Simulation summary

crystal, symmetry, system, theory, remark, result
monoclinic PbSSnTe, P2_1/m, -, PBEsol, -, Hill shear modulus 28.37 GPa; isotropic Young's modulus in the Voigt–Reuss–Hill (VRH) scheme 71.43 GPa; νH 0.259; longitudinal acoustic velocity (polycrystalline average) 3.495 km/s; isotropic aggregate VS 1.993 km/s; Debye temperature from elastic constants 216.6 K
Mg2STe, R3m, "(11-20) surface, 12.8 Å film", HSE06, -, theoretical Eg 2.99 eV
hexagonal BaGaZn (11-20) surface, P6_3/mmc, thickness t = 8.7 Å, r²SCAN, -, work function Φ 2.86 eV
hexagonal lanthanum lutetium oxide (LaLuO3), P-6m2, -, optB88-vdW, -, V/N 20.1 Å³ per atom
monoclinic germanium ditelluride (GeTe2), C2/c, "(001) facet, thickness t = 20.1 Å", HSE12s, -, theoretical minimum direct band gap 1.005 eV
monoclinic rhodium diarsenide (RhAs2), P2_1/c, "(001) facet, thickness t = 5.6 Å", vdW-DF-cx, doubtful: it includes the strain energy of another functional's geometry, surface energy σ 1.33 J/m2
tetragonal In6YZn, P4/mmm, "neutral Y monovacancy, 32 atoms per supercell, pure elements as reference", r²SCAN, -, ΔEf 2.18 eV
orthorhombic NbRu6Ta2Ti3, Fmm2, "vanadium at the Ti position (site 3 of 3), 1 of 6 replaced", r²SCAN, -, substitution energy 1.03 eV
monoclinic Au2Bi4Rh, C2/m, -, PBEsol, -, electronic DOS in a window of about ±0.4 eV centered on the Fermi energy 0.471 states/eV per atom
CoNi4, I4/m, "(110) surface, 3.9 Å film", r²SCAN, -, electronic DOS in a window of about ±0.2 eV centered on the Fermi energy 0.857 states/eV per atom; electron spin polarization in an energy window around EF -73.13 %; highest spin magnetic moment among all atomic sites 2.089 Bohr magnetons
tetragonal Al3Ru4Ti, I4/mmm, "Co at the Ru position, 1 of 16 replaced", PBEsol, -, substitution energy 0.12 eV
cubic AlCuPdZn (110) surface, F-43m, thickness t = 4.2 Å, HSE06, doubtful: it includes the strain energy of another functional's geometry, surface energy σ 1.27 J/m2
MgPt2Al, I4/mmm, "(100) surface, 8.2 Å film", HSE06, -, electronic DOS in a window of about ±0.2 eV centered on the Fermi energy 0.292 states/eV per atom
orthorhombic RuTi2 (110) surface, Cmcm, thickness t = 8.9 Å, WC, -, electronic DOS in a window of about ±0.2 eV centered on the Fermi energy 1.023 states/eV per atom
chalcopyrite zinc silicon arsenide, I-42d, "Hg at the Zn position, 1 of 16 replaced", optB86b-vdW, doubtful: it includes the strain energy of another functional's geometry, substitution energy 0.96 eV
InGaSn2, P4/mmm, "Zn substituting for Ga, 1 in 8", LDA, "doubtful: the k-mesh, or the interpolation on it, may be too coarse", substitution energy 0.71 eV
rhombohedral CoFe4Ga2, R-3m, -, PET-OMat-S (machine-learned potential), -, formation energy -0.13 eV atom⁻¹
tetragonal CaFeNiSi2, I-4m2, "Zn at the Fe position, 1 of 5 replaced", PBEsol, -, substitution energy 0.69 eV
gallium selenide (GaSe), -, "neutral antisite Ga on the Se sublattice in a sheet, 36-atom simulation cell", LDA, doubtful, work function Φ 4.95 eV
hexagonal FePt5 (10-10) surface, P-62m, thickness t = 16.5 Å, HSE03, -, electronic DOS in a window of about ±0.2 eV centered on the Fermi energy 0.560 states/eV per atom; electron spin polarization in an energy window around EF -45.70 %; highest spin magnetic moment among all atomic sites 3.815 Bohr magnetons
monoclinic AsIn8P2Sb5, Cm, -, PBEsol, -, "energy of mixing ΔE_mix (reference states: In8P3Sb5 and In8As3Sb5, both in space group Cm) 0.128 meV/atom"
orthorhombic As2BGa2Sb (100) surface, Imm2, thickness t = 7.8 Å, PET-MAD-S 1.6 (machine-learned potential), -, surface energy σ 0.73 J/m2
Ba2PtCu, R3m, "(11-20) surface, 4.4 Å film", PET-MAD-S 1.6 (machine-learned potential), -, surface energy σ 0.58 J/m2
orthorhombic MgPd4Pt (010) surface, Cmmm, thickness t = 17.4 Å, r²SCAN, -, average nearest-neighbour interatomic distance 2.738 angstrom; height difference between the highest and lowest nuclei in the film 15.50 angstrom; shortest interatomic distance 2.720 angstrom
trigonal CdMg2Se4Zn, P3m1, "Al at the Cd position, 1 of 4 replaced", r²SCAN+D3(BJ), -, substitution energy 0.87 eV
Ta5Mo, P4/mmm, "(110) surface, 9.2 Å film", r²SCAN+SOC, -, work function Φ 4.84 eV
rhombohedral CHf2Mg, R-3m, "N at the C position, 1 of 13 replaced", r²SCAN, -, substitution energy -1.50 eV
Be4SeTe3, P-4m2, -, HSE06, -, theoretical largest eigenvalue gap in the neighborhood of the Fermi level 2.622 eV; theoretical energy of the lowest unoccupied state relative to the highest occupied state 2.622 eV
MgCd6SeTe6, R3m, "Zn substituting for Cd (site 4 of 6), 16.7% Zn", HSE06, -, lattice parameter along the a axis 4.540 angstrom; c-axis length 78.02 angstrom; mean dopant–neighbour distance over the 4 closest atoms 2.719 angstrom; ΔV/V (per-atom volumes) -2.698 %
triclinic iron dititanate (FeTi2O5), P-1, "N at the O position (next to 2 Fe and 2 Ti), 1 of 20 replaced", AM05, doubtful: it includes the strain energy of another functional's geometry, substitution energy 2.57 eV
monoclinic NTaV2 (001) surface, C2/m, thickness t = 5.6 Å, LDA, -, net magnetic moment μ 0.21 μB per atom
orthorhombic Cl10K4OW2, Fmmm, "Se at the Cl position (3-fold site), 1 of 20 replaced", r²SCAN, -, electronic DOS in a window of about ±0.4 eV centered on the Fermi energy 0.518 states/eV per atom